We ran RPBE on near-interface C adatom dangling bond over second-layer C, 3 × Si back bonds, SiO<sub>2</sub> on polar 4H-SiC (0.5 Å into the amorphous SiO2 from interface 1, the Si face, (0001), of 4H-SiC against SiO2, total charge 0, reaction: C• + HF → C-F + H) (remark: one path at one site in one model; a route with other bond changes is lower; the released atom ends up bonded, not free; an end point may not be fully relaxed; more than one step, with one saddle converged; the path dips below its start; not checked against measurements) and found that its E<sub>a</sub> (forward) is 1.64 eV.

We ran RPBE on the •Si≡O3 defect near the SiO<sub>2</sub>/Si(110) interface (4.3 Å into the amorphous SiO2 from interface 2, total charge 0, reaction: Si-H + HCl → Si-Cl + H2) (remark: one path at one site in one model; the reactants have a lower arrangement; not checked against measurements) and found that its E<sub>a</sub> (forward) is 0.89 eV and its energy change of the reaction (products minus reactants) is -1.59 eV.

We ran HSE06 hybrid DFT on a Ge dangling bond back-bonded to three Ge atoms near the HfO<sub>2</sub>/Ge(001) interface (0.7 Å into the Ge from interface 2, the lower (001) face of Ge against HfO2, total charge 0, reaction: Ge-H + H′2 → Ge-H′ + HH′) (remark: one path at one site in one model; an end point may not be fully relaxed; more than one step, with one saddle converged; the path dips below its start; not checked against measurements) and found that its E<sub>a</sub> (forward) is 1.24 eV.

We ran r2SCAN meta-GGA on an As dangling bond (backed by three Ga) near the interface of HfO2 on GaAs(110) (1.2 Å into the GaAs from interface 2, the lower (110) face of GaAs against HfO2, total charge +1, reaction: As-H → bare As + H in a nearby bond) (remark: one path at one site in one model; the bonds that change differ from those named; a carrier stays in the bands, so the reacting atoms have another charge; not checked against measurements) and found that its E<sub>a</sub> (forward) is 1.37 eV, its reverse energy barrier is 1.38 eV and its energy change of the reaction (products minus reactants) is -0.01 eV.